Simulation summary

Compound	Space group	Method	Remark	Energy relative to the composition-weighted average of Pd2SeS3 and Pd2SeTe3 in their P21 forms [meV atom⁻¹]
Pd4Se2Te5S	P1	rVV10	doubtful: the cell and its end members may not have kept one structure	14.90